DFT results

SrGa$_{2}$Si$_{2}$O$_{8}$ in C2/c was studied in r2SCAN meta-GGA, where its elastic constant (C46) equals 5.1 GPa. Mn$_{2}$TiTe$_{4}$ in C2/m was studied in r2SCAN meta-GGA, where its elastic constant (C46) equals 0.4 GPa. Within r²SCAN+rVV10, AuPS$_{2}$ in Cm is found to have an elastic constant (C11) of 37.9 GPa, an elastic constant (C12) of 19.9 GPa, an elastic constant (C13) of 21.4 GPa, an elastic constant (C22) of 137 GPa, an elastic constant (C23) of 38.2 GPa and an elastic constant (C33) of 63.3 GPa. Sr$_{3}$Fe$_{3}$N$_{5}$ in P-1 was studied in r2SCAN meta-GGA, where its elastic constant (C44) equals 57.9 GPa, its elastic constant (C55) equals 48.0 GPa, its elastic constant (C66) equals 47.4 GPa, its elastic constant (C14) equals -15.2 GPa, its elastic constant (C15) equals 0.6 GPa and its elastic constant (C16) equals 0.1 GPa. Within r2SCAN meta-GGA, SrAg4In in F-43m is found to have an elastic constant (C11) of 92.1 GPa, an elastic constant (C12) of 56.6 GPa and an elastic constant (C44) of 29.3 GPa. LaPt$_{5}$Ga$_{2}$ in Immm was studied in r2SCAN meta-GGA, where its elastic constant (C44) equals 46.4 GPa, its elastic constant (C55) equals 85.3 GPa and its elastic constant (C66) equals 47.9 GPa. HfPtCu in Cmcm was studied in r2SCAN meta-GGA, where its elastic constant (C44) equals 60.8 GPa, its elastic constant (C55) equals 90.5 GPa and its elastic constant (C66) equals 66.9 GPa. Ru$_{4}$Ga$_{3}$Sn in P4/mmm was studied in r2SCAN meta-GGA, where its elastic constant (C11) equals 341 GPa, its elastic constant (C12) equals 147 GPa, its elastic constant (C13) equals 160 GPa, its elastic constant (C33) equals 330 GPa, its elastic constant (C44) equals 95.4 GPa and its elastic constant (C66) equals 85.7 GPa.